Simulation summary

Calculations on a Se atom occupying a C lattice site in 4H-silicon carbide [P6$_{3}$mc] (4H polytype, charge +1, spin 1/2, on the hexagonal site of C, about Cs symmetry, nucleus: C with 4 Si at 1.85 to 1.89 Å, 4.4 Å from the atom with the most spin, mean of 3 alike) with r2SCAN on HSE06 geometries (remark: in a test radical the isotropic part was over 25% off the all-electron value) yield an isotropic ¹³C hyperfine coupling a of 21.0 MHz and an axial ¹³C hyperfine coupling b (A∥ = a + 2b) of 0.97 MHz.